B on Si's site with added H near the interface of SiO2 on Si0.75Ge0.25(001) strained to Si, in the Si0.75Ge0.25, 3.5 Å away from interface 1
functional: r2SCAN meta-GGA
remark: one site in one model; one charge is only metastable; the same calculation in HSE06 missed its lab check
0/-1 trap level above the Si0.75Ge0.25 valence band edge: 0.76 eV